Simulation summary

K3RbSeS4 in R3m by PBE -> E_mix (ref. Rb4SeS4 and K4SeS4, both P-43m) 1.925 meV/atom